With r²SCAN+SOC, we obtain for Fe5Ni2Pt in I4/mmm a magnetocrystalline anisotropy constant of 0.95 MJ/m³, a MCA energy of 0.082 meV per magnetic atom, a magnetic anisotropy field HK of 1.2 T, a magnetic hardness parameter κ of 0.55 and a theoretical maximum energy product of 772 kJ/m³.

With DFT (r2SCAN), we obtain for Ba2Au3ZnGa4 in P-4m2 a second-order elastic constant C12 of 30.6 GPa and a second-order elastic constant C44 of 14.8 GPa.

Calculations on Ba3YRu2O9 in P63/mmc with r²SCAN+SOC yield a Ru orbital moment for magnetization along the c axis of -0.014 Bohr magnetons and a μ_orb of Ru (spins ∥ a) of 0.017 Bohr magnetons.

With DFT (r2SCAN), we obtain for CsPd2Hg in R-3m an electric field gradient Vzz at Pd of 3.92 ×10²¹ V/m².

Calculations on hole carriers in tetragonal cesium bifluoride with HSE06+SOC yield a Seebeck coefficient at 300 K and a carrier concentration of 1e+18 cm⁻³ of 671 μV K⁻¹, a Seebeck coefficient at 300 K and a carrier concentration of 1e+19 cm⁻³ of 474 μV K⁻¹, a Seebeck coefficient at 300 K and a carrier concentration of 1e+20 cm⁻³ of 284 μV K⁻¹ and a Seebeck coefficient at 300 K and a carrier concentration of 1e+21 cm⁻³ of 140 μV K⁻¹.

With DFT (r2SCAN), we obtain for Ir2ZnIn4 in R-3m an electric field gradient Vzz at Ir of -5.26 ×10²¹ V/m², a η of the EFG at Ir of 0.00, a magnitude of the Ir quadrupole coupling constant of 104 MHz and a highest pure quadrupole resonance frequency of iridium of 51.9 MHz.

With r²SCAN+U, we obtain for MgCo3FeO8 in C2/m a valence-band separation Ev1 − Ev2 within the VBM spin channel of 0.06 eV.

With DFT (r2SCAN), we obtain for clathrate-I Ba4Au3Si20 an electric field gradient Vzz at Au of -1.71 ×10²¹ V/m², a η of the EFG at Au of 0.00, a magnitude of the Au quadrupole coupling constant of 22.6 MHz and a highest pure quadrupole resonance frequency of gold of 11.3 MHz.